Calculated properties

crystal & space group & system & method & remark & result \\
\hline
Fe$_4$Co$_2$SnSi & P$\bar{4}$m2 & Cu substitutional on Fe (13-fold site), 1 of 16 replaced & GGA-PBEsol & - & electronic DOS in a window of about ±0.4 eV centered on the Fermi energy 0.743 states/eV per atom; spin polarization P close to the Fermi level -21.44 %; net spin magnetisation per cell 39.65 μ_B; maximum spin magnetic moment on a single atom 2.768 μ_B \\
Zr$_3$SnO$_8$ & Immm & - & r²SCAN+rVV10 & doubtful: it includes the strain energy of another functional's geometry & enthalpy of formation -3.33 eV atom⁻¹ \\
(110) Ti$_3$Ru surface & P4/mmm & d$_{slab}$ = 8.6 Å & r²SCAN+SOC & - & workfunction 4.13 eV \\
La3Au3As2PH3 & R3 & - & r²SCAN+rVV10 & - & formation energy referenced to the P3m1 phases of LaAuAsH and LaAuPH -2.990 meV/atom \\
BaSr & - & film with its surfaces parallel to the (10$\bar{1}$0) planes, thickness t ≈ 11 Å & GGA-PBEsol & - & length of lattice vector a 4.252 angstrom; b 14.03 angstrom; mean NN distance 4.164 angstrom; thickness between the outermost atoms 8.563 angstrom \\
(100) ScCuSe$_2$ surface & C2/m & d$_{slab}$ = 12.5 Å & DFT-LDA & - & theoretical E$_g$ 0.59 eV \\
(110) Sc$_3$Ru$_2$Co surface & P4/mmm & d$_{slab}$ = 8.9 Å & MACE-MPA-0 (machine-learned potential) & - & E$_{surf}$ 1.75 J/m² \\
CaIrSn & P31m & neutral Ir vacancy defect (next to 3 Ca and 6 Sn), 27-atom simulation cell, with respect to the elemental phases & rev-vdW-DF2 & doubtful: it includes the strain energy of another functional's geometry & formation energy E$_f$ 1.11 eV \\
MgAlGaTe$_4$ & C2 & - & MACE-MPA-0+D3(BJ) (machine-learned potential) & - & volume 31.8 Å³ per atom \\
SrMgTiPt2 & I-4m2 & (100) surface, 8.5 Å film & SevenNet-l3i5 (machine-learned potential) & - & E$_{surf}$ 0.87 J/m² \\
LaScTl2Se4 & P2/m & neutral Se vacancy (next to 1 La, 2 Sc and 3 Tl), 32-atom cell & r2SCAN meta-GGA & - & theoretical maximum gap around the Fermi energy 1.000 eV; theoretical E$_{gap}$ (HOMO-LUMO) 0.364 eV \\
SnGeSb3O10 & C2 & - & GGA-PBEsol & doubtful: the cell and its end members may not have kept one structure & formation energy referenced to the C2/m phases of Sn$_2$Sb$_3$O$_{10}$ and Ge$_2$Sb$_3$O$_{10}$ -0.321 meV/atom \\
La$_6$AlSb$_2$ & - & film with its surfaces parallel to the (10$\bar{1}$0) planes, film thickness ~7 Å, plane indexed on the ordered lattice, Nd replacing the outermost La atoms & GGA-PBEsol & - & net magnetic moment μ 1.24 Bohr magnetons per atom \\
RhTeS2 & R-3m & - & r²SCAN+SOC & - & electronic DOS in a window of about ±0.2 eV centered on the Fermi energy 0.288 states/eV per atom; average Fermi velocity 6.159 10⁵ m/s \\
Mo$_3$Cu$_4$Al$_4$ & Cm & Au substitutional on Cu (site 4 of 4), 1 of 12 replaced & HSE06 hybrid DFT & - & electronic DOS in a window of about ±0.4 eV centered on the Fermi energy 0.317 states/eV per atom \\
Pb3Sn2SeTe4 & Imm2 & (100) surface, 6.7 Å film & r²SCAN+rVV10 & - & E$_{surf}$ 0.60 J/m² \\